First-principles data

Experimentally, unstrained Ag (Fm-3m) has a density of 10.5 g/cm³ (pure).
Task: estimate the PBEsol result for Ag ((001) biaxial strain, ε = -0.75%) (remark: doubtful: the k-mesh, or the interpolation on it, may be too coarse).
Answer: theoretical density 10.79 g/cm^3, mean nearest-neighbor separation 2.844 Å, minimum first-shell distance around Ag 2.844 Å and lattice strain perpendicular to the (001) planes 1.244 %

Q: What does PBEsol give for TaSiB2 (R-3m)?
A: The theoretical density is 8.716 g/cm^3, the mean nearest-neighbor separation is 2.205 Å, the lattice parameter a is 3.224 Å, the c-axis length is 14.64 Å and the average B-site bond length (6 nearest neighbors) is 2.227 Å.

Q: What does PBEsol give for PbSr3F8 (Pm-3m)?
A: The theoretical density is 5.297 g/cm^3, the mean nearest-neighbor separation is 2.505 Å, the lattice parameter a is 5.799 Å, the average distance between Pb and its 8 nearest neighbours is 2.539 Å and the average distance between Sr and its 8 nearest neighbours is 2.502 Å.

Task: estimate the PBEsol result for NbW2 (I4/mmm).
Answer: theoretical density 15.72 g/cm^3, mean nearest-neighbor separation 2.744 Å, lattice parameter a 3.182 Å, c-axis length 9.605 Å and average Nb-site bond length (8 nearest neighbors) 2.780 Å

Task: estimate the PBEsol result for Ti3MgB8 (P6/mmm).
Answer: theoretical density 4.100 g/cm^3, mean nearest-neighbor separation 1.946 Å, lattice parameter a 6.064 Å, c-axis length 3.235 Å, average distance between Mg and its 12 nearest neighbours 2.400 Å and average distance between Ti and its 12 nearest neighbours 2.378 Å

Q: What does PBEsol give for Sn3Ag (P-3m1)?
A: The theoretical density is 8.055 g/cm^3, the mean nearest-neighbor separation is 3.052 Å, the lattice parameter a is 3.286 Å, the c-axis length is 10.23 Å and the average Sn-site bond length (12 nearest neighbors) is 3.273 Å.

In experiments on unstrained CdTe (F-43m), the density is 5.85 g/cm³ (300 K).
Q: What does PBEsol give for CdTe (under uniaxial strain of -3% in the [001] direction)?
A: The theoretical density is 5.835 g/cm^3, the mean nearest-neighbor separation is 2.811 Å, the minimum first-shell distance around Cd is 2.811 Å, the longest Cd bond length in the first coordination shell is 2.811 Å and the mean transverse strain ε_trans is 1.238 %.

As measured, LaCl3 (hexagonal, P63/m) has a density of 3.818 g/cm³.
Q: What does r2SCAN give for LaCl3 (Fm-3m)?
A: The theoretical density is 4.523 g/cm^3, the mean nearest-neighbor separation is 3.081 Å, the lattice parameter a is 7.115 Å and the average Cl-site bond length (8 nearest neighbors) is 3.081 Å.

In the lab, unstrained GaSb (zinc blende, F-43m) shows a density of 5.65 g/cm³.
Task: estimate the PBEsol result for GaSb ((001) biaxial strain, ε = +2%).
Answer: theoretical density 5.465 g/cm^3, mean nearest-neighbor separation 2.664 Å, minimum first-shell distance around Ga 2.664 Å, longest Ga bond length in the first coordination shell 2.664 Å and lattice strain perpendicular to the (001) planes -1.872 %

As measured, Ga2S3 (monoclinic, Cc) has a density of 3.7 g/cm³ (298 K).
Q: What does PBEsol give for Ga2S3 (R-3c)?
A: The theoretical density is 4.358 g/cm^3, the mean nearest-neighbor separation is 2.383 Å, the lattice parameter a is 6.126 Å, the c-axis length is 16.57 Å and the average S-site bond length (4 nearest neighbors) is 2.456 Å.

Experimentally, LaI3 (Cmcm) has a density of 5.63 g/cm³.
Task: estimate the PBEsol result for LaI3 (P63/m).
Answer: theoretical density 5.679 g/cm^3, mean nearest-neighbor separation 3.273 Å, lattice parameter a 8.700 Å, c-axis length 4.636 Å and average I-site bond length (3 nearest neighbors) 3.331 Å

Task: estimate the PBEsol result for BaPb2As2 (P-3m1).
Answer: theoretical density 7.364 g/cm^3, mean nearest-neighbor separation 2.971 Å, lattice parameter a 5.169 Å, c-axis length 6.837 Å and average Pb-site bond length (4 nearest neighbors) 3.004 Å